DFT results

amorphous InGaZnO4 of low density (5.24 g/cm³), O atom (bonded to 2 In, 1 Ga and 1 Zn; 3.86 Å from the defect) at interstitial H (charge +1; as a hydroxyl; nearest metals Ga at 2.4 Å, Zn at 2.4 Å, In at 3.1 Å, Ga at 3.3 Å and Ga at 3.3 Å) by r²SCAN (remark: not checked against measurements; a learned potential made the glass; without the cell's charged background, about 0.2 eV higher per unit of positive charge; with the core hole its sign may differ) -> initial-state contribution to the O 1s binding energy shift from the average over O atoms in the defect-free film 0.39 eV, change in the atom's initial-state O 1s binding energy on introducing the defect 0.43 eV